DFT results

formula & system & theory & remark & C11 component of the monolayer's 2D stiffness tensor [N/m] & C12 component of the monolayer's 2D stiffness tensor [N/m] \\
\hline
antiparallel CdI$_{2}$-type bilayer of PbCl$_{2}$ shearing from AbC AcB into AbC BaC stacking & stacking notation starts at the bottom, capitals mark anions & LDA & not checked against measurements & 16.8 & 4.2 \\